Calculated properties

We ran DFT-LDA on InAl2Y3N6 (P31m) and found that its mean electron mass is 0.24 m_e.